compound & space group & theory & index of refraction & birefringence magnitude & measured \\
\hline
RbVTeO6 & P1 & r²SCAN, of the electrons alone, at long wavelengths & 2.181 & 0.155 & - \\
BiHg2Cl5 & Pmc21, orthorhombic & r²SCAN, of the electrons alone, at long wavelengths & 2.059 & 0.492 & - \\
YCuZnP2 & P3m1, trigonal & r²SCAN, of the electrons alone, at long wavelengths & 3.951 & 0.165 & - \\
LaAuO2 & P63/mmc, hexagonal & r²SCAN, of the electrons alone, at long wavelengths & 2.177 & 0.015 & - \\
Lu2TiO5 & P-1, triclinic & r²SCAN, of the electrons alone, at long wavelengths & 2.118 & 0.102 & - \\
BaGa2O3S & Imm2, orthorhombic & r²SCAN, of the electrons alone, at long wavelengths & 1.941 & 0.040 & - \\
CaCl2 (calcium chloride) & Pa-3, cubic & r²SCAN, of the electrons alone & 1.690 & 0.000 & CaCl2 (hydrophilite, Pnnm): refractive index = 1.605 (at 589 nm) \\
KInF4 & Cmc21 & r²SCAN, of the electrons alone, at long wavelengths & 1.420 & 0.011 & - \\
LiSbF6 (lithium hexafluoroantimonate) & R-3, rhombohedral & r²SCAN, of the electrons alone, at long wavelengths & 1.424 & 0.001 & - \\
GaPO4 (gallium phosphate) & Pnma, orthorhombic & r²SCAN, of the electrons alone, at long wavelengths & 1.730 & 0.035 & GaPO4 (quartz type, P3121): refractive index = 1.603 (at 589 nm) \\
NaSnS2 & I-42m & r²SCAN, of the electrons alone, at long wavelengths & 2.739 & 0.393 & - \\
Al2BP2O8(PO4) & I-4, tetragonal & r²SCAN, of the electrons alone, at long wavelengths & 1.508 & 0.008 & - \\
Na2Dy3O(BO3)3 & Cm & r²SCAN, of the electrons alone, at long wavelengths & 1.752 & 0.063 & - \\
NaDyTi2O6 & R3 & r²SCAN, of the electrons alone, at long wavelengths & 2.283 & 0.112 & - \\
Rb2HgO2 & I4/mmm & r²SCAN, of the electrons alone, at long wavelengths & 1.715 & 0.217 & - \\
LiAlF4 (lithium tetrafluoroaluminate) & Cmc21, orthorhombic & r²SCAN, of the electrons alone, at long wavelengths & 1.367 & 0.008 & - \\
KNO2 (potassium nitrite) & Cm, monoclinic & r²SCAN, of the electrons alone, at long wavelengths & 1.432 & 0.220 & KNO2 (R-3m): refractive index = 1.466 (at 589 nm, in the basal plane) \\
NaBaCoH6 & P63mc & r²SCAN, of the electrons alone, at long wavelengths & 1.990 & 0.075 & - \\
Na3Cu3O2Te & R-3m, rhombohedral & r²SCAN, of the electrons alone, at long wavelengths & 2.751 & 0.940 & - \\
Li2GeO3 & Cmc21 & r²SCAN, of the electrons alone, at long wavelengths & 1.691 & 0.035 & refractive index = 1.73 (orthorhombic, at 589 nm, single value) \\
Ba3Zr2O7 & I4/mmm, tetragonal & r²SCAN, of the electrons alone, at long wavelengths & 2.067 & 0.015 & - \\
Na3VO4 (sodium orthovanadate) & P-43m, cubic & r²SCAN, of the electrons alone, at long wavelengths & 1.602 & 0.000 & - \\
B2O3 (boron trioxide) & P61, hexagonal & r²SCAN, of the electrons alone, at long wavelengths & 1.726 & 0.016 & B2O3 (amorphous): refractive index = 1.48 (glass); B2O3 (hexagonal, P3121): size of the birefringence = 0.033 \\
HoAl3(BO3)4 (holmium aluminum borate) & R32, rhombohedral & r²SCAN, of the electrons alone, at long wavelengths & 1.754 & 0.073 & - \\